DFT results

formula & space group & system & method & result \\
\hline
GeAs & Cmce & - & DFT-r2SCAN & formation energy -0.05 eV/atom \\
(001) Co$_{19}$Si$_8$B$_4$ surface & #5 & - & DFT-r2SCAN & surface energy 2.32 J/m2 \\
InS & #160 & - & the study of doping limits (r2SCAN+rVV10, against HSE06's band edges) & p-type doping limit above the valence-band top 0.08 eV; n-type doping limit below the conduction-band bottom -0.63 eV \\
ordered ThTe$_{1.5}$Se$_{1.5}$ & #6 & start: r²SCAN & GW (G₀W₀@r2SCAN) & theoretical band gap 1.28 eV \\